## PtCoSi4 (R-3m), Al incorporated on the Co sublattice, sublattice concentration 1/4
PBE results
density of states within about 0.4 eV of the Fermi level: 0.305 states/eV per atom

## Pt3CoHf2Si4 (Cm)
PBE results
remark: doubtful: it includes the strain energy of another functional's geometry
formation energy: -0.73 eV/atom

## sidorenkite (MnNa3CPO7)
PBEsol results
largest spin moment on one atom: 4.375 μB

## ordered KBr0.75Cl0.25 (Pm-3m)
PET-MAD-S 1.6 (machine-learned potential) results
volume: 34.9 Å³/atom

## MgZnO2 (R3m)
PET-OMat-S+D3(BJ) (machine-learned potential) results
volume: 12.0 Å³/atom

## HfZr3Nb2N6 (P-6m2), neutral Zr-on-Hf antisite, 48-atom cell, from the pure elements
PET-MAD-S 1.6 (machine-learned potential) results
formation energy: -0.07 eV

## NiCoHfSi2 (C2/m), Al incorporated on the Si sublattice (next to 3 Co, 1 Ni and 1 Si), sublattice concentration 1/12
optB86b-vdW results
remark: doubtful: it includes the strain energy of another functional's geometry
substitution energy: 1.02 eV

## Fe2CaPAs (I4mm)
PBE results
density of states within about 0.2 eV of the Fermi level: 0.434 states/eV per atom